First-principles data

- TiN(100) (bare) vs. a-Si₃N₄ (NH₂: 4.3 nm⁻², NH: 4.3 nm⁻²), initial uptake of RuO4 after the inhibitor butanethiol (100 Pa; a layer with a one-molecule gap in each cell wherever it stays), precursor partial pressure 10 Pa: transition-state theory on optB88-vdW//r2SCAN+rVV10 (no better than guessing on published processes) (remark: r2SCAN+rVV10 missed its lab check on sticking probabilities; first steps on ideal surfaces, not a film's selectivity; one patch of a glass that a learned potential made; the slab has a lower form; this approach missed its lab check on selectivity; uptake on TiN(100) is rough) log10 of the uptake rate on TiN(100) over that on Si3N4 (150 °C) 7.0, log10 of the uptake rate on TiN(100) over that on Si3N4 (250 °C) 6.0